Simulation summary

With DFT (r2SCAN), we obtain for a free-standing 1.14 nm thick (110) film of Cu [Fm-3m] (9 atomic layers, with 5.5 F atoms/nm² adsorbed in an ordered layer on the top face) a relaxed interlayer spacing (layers 1 and 2 from the top) of 1.265 Å, a relaxed interlayer spacing (layers 2 and 3 from the top) of 1.228 Å and a relaxed interlayer spacing (layers 3 and 4 from the top) of 1.295 Å.
With DFT (r2SCAN), we obtain for a freestanding 0.71-nm-thick (10-10)-oriented thin film of Ta2N [P-3m1] (8 atomic layers, both faces Ta-terminated and cut 0.89 Å above the next Ta layer) (remark: magnetic here, unlike the bulk, perhaps spuriously) a relaxed interlayer spacing (layers 1 and 2 from the top) of 0.796 Å, a relaxed interlayer spacing (layers 2 and 3 from the top) of 0.852 Å and a relaxed interlayer spacing (layers 3 and 4 from the top) of 0.889 Å.
With DFT (r2SCAN), we obtain for a freestanding 1.41-nm-thick (112)-oriented thin film of Al3Hf [I4/mmm] (D022 structure, 6 atomic layers) a relaxed interlayer spacing (layers 1 and 2 from the top) of 2.324 Å, a relaxed interlayer spacing (layers 2 and 3 from the top) of 2.349 Å and a relaxed interlayer spacing (layers 3 and 4 from the top) of 2.348 Å.
Calculations on a free-standing 2.96 nm thick (110) film of Rh [Fm-3m] (22 atomic layers) with DFT (r2SCAN) (remark: magnetic here, unlike the bulk, perhaps spuriously) yield a relaxed interlayer spacing (layers 1 and 2 from the top) of 1.198 Å, a relaxed interlayer spacing (layers 2 and 3 from the top) of 1.394 Å and a relaxed interlayer spacing (layers 3 and 4 from the top) of 1.351 Å.
With DFT (PBEsol), we obtain for a freestanding 1.4-nm-thick (111)-oriented thin film of Ni [Fm-3m] (7 atomic layers) a relaxed interlayer spacing (layers 1 and 2 from the top) of 1.974 Å, a relaxed interlayer spacing (layers 2 and 3 from the top) of 1.999 Å and a relaxed interlayer spacing (layers 3 and 4 from the top) of 2.005 Å.
Calculations on a freestanding 2.2-nm-thick (0001)-oriented thin film of NbSi2 [P6_222] (10 atomic layers) with DFT (r2SCAN) yield a relaxed interlayer spacing (layers 1 and 2 from the top) of 2.193 Å, a relaxed interlayer spacing (layers 2 and 3 from the top) of 2.202 Å and a relaxed interlayer spacing (layers 3 and 4 from the top) of 2.196 Å.
Calculations on a freestanding 3.04-nm-thick (112)-oriented thin film of TaP [I4_1md] (28 atomic layers, unlike faces with the top one Ta-terminated) with DFT (r2SCAN) (remark: magnetic here, unlike the bulk, perhaps spuriously) yield a relaxed interlayer spacing (layers 1 and 2 from the top, negative as they have swapped) of -0.052 Å, a relaxed interlayer spacing (layers 2 and 3 from the top) of 1.972 Å and a relaxed interlayer spacing (layers 3 and 4 from the top) of 0.463 Å.
With DFT (r2SCAN), we obtain for a freestanding 0.78-nm-thick (110)-oriented thin film of TaN [Fm-3m] (5 atomic layers) (remark: magnetic here, unlike the bulk, perhaps spuriously) a relaxed interlayer spacing (layers 1 and 2 from the top) of 1.421 Å, a relaxed interlayer spacing (layers 2 and 3 from the top) of 1.594 Å and a relaxed interlayer spacing (layers 3 and 4 from the top) of 1.594 Å.